{"compound": "WRhNi4", "space_group": "F-43m", "method": "DFT-HSE06", "density of states within about 0.2 eV of the Fermi level [states/eV per atom]": 0.668}
{"compound": "NaLi3Be2Te3S", "space_group": "Cm", "method": "DFT-HSE06", "mean distance from S to its 2 nearest neighbours [Å]": 2.070, "mean distance from Te to its 2 nearest neighbours [Å]": 2.496}
{"compound": "CdPbSe2", "space_group": "Pmc2_1", "method": "DFT (LDA)", "volume [Å³ per atom]": 30}
{"compound": "Na2MnSnI6", "space_group": "R3", "method": "DFT-r2SCAN", "magnetic moment [μB per atom]": 0.5}
{"compound": "Sc2FeRu", "space_group": "P4/mmm", "method": "DFT-r2SCAN", "remark": "doubtful", "volume [Å³ per atom]": 17}
{"compound": "PbCd4Te2Se3", "space_group": "Cm", "method": "GW (G0W0 from PBEsol)", "theoretical smallest direct gap [eV]": 2.023}
{"compound": "BaSr3O4", "space_group": "Pm-3m", "system": "at 8 GPa", "method": "DFT-r2SCAN", "theoretical band gap [eV]": 2.6}
{"compound": "blue gold (AuIn2)", "system": "+1% biaxial strain in the (110) plane", "method": "DFT-HSE06", "remark": "without LO-TO splitting", "highest zone-center phonon [cm⁻¹]": 117}
{"compound": "V2Fe", "space_group": "P-3m1", "system": "on the lattice of V2Ru", "method": "DFT-r2SCAN", "lowest optical phonon at the zone centre (negative if imaginary) [cm⁻¹]": 194.5}
{"compound": "Nb3SeS5", "space_group": "R3", "method": "optPBE-vdW", "theoretical band gap [eV]": 0.0}
{"compound": "La2Al3Ga", "space_group": "Pmm2", "system": "on the lattice of La2Al3Si", "method": "DFT-r2SCAN", "Drude plasma energy (mean over directions) [eV]": 3.710, "resistivity times mean free path, ρλ (mean over directions) [10⁻¹⁶ Ω m²]": 18.41}
{"compound": "TiPd2", "space_group": "Immm", "method": "DFT-PBEsol", "volume [Å³ per atom]": 15}
{"compound": "Li2PdIn", "space_group": "F-43m", "method": "DFT-PBEsol", "density of states within about 0.2 eV of the Fermi level [states/eV per atom]": 0.371, "mean Fermi velocity [10⁵ m/s]": 8.840, "shear modulus (Hill average) [GPa]": 22.45, "Young's modulus (Hill average) [GPa]": 60.70, "elastic constant C11 [GPa]": 78.71, "elastic constant C12 [GPa]": 62.91}
{"compound": "CsSrF3", "space_group": "R-3c", "method": "r2SCAN+SOC", "volume [Å³ per atom]": 21}
{"compound": "YAlCO", "space_group": "P6_3mc", "method": "DFT-r2SCAN", "theoretical smallest direct gap [eV]": 2.496}
{"compound": "MoPt3", "space_group": "Pmmm", "method": "PET-OMat-S (machine-learned potential)", "lowest optical phonon at the zone centre (negative if imaginary) [cm⁻¹]": 85.25}